According to HSE06 on r2SCAN geometries, an O atom (bonded to 2 Ga and 1 Zn at 1.86 to 1.93 Å) in melt-quenched amorphous InGaZnO4 (quench rate 3 K/ps) (defect-free, melt-quenched sample 6) (remark: such values missed their lab check; a learned potential made the glass) has a C_Q(¹⁷O) of 5.40 MHz.
At the LAK on r2SCAN geometries level, an O atom (bonded to 2 In and 1 Ga; 3.29 Å from the defect) at an O vacancy holding one H (charge -1; as H on metal; the missing O was bonded to 2 In and 2 Ga; nearest metals In at 1.6 Å, In at 2.1 Å, Ga at 2.2 Å, Ga at 2.3 Å and Zn at 3.4 Å) in a-InGaZnO (In:Ga:Zn = 2:3:1) (remark: such values missed their lab check; a learned potential made the glass; metals trap two of the electrons, and in HSE06 such forms are almost never as stable as charge +1) shows a C_Q(¹⁷O) of 3.72 MHz.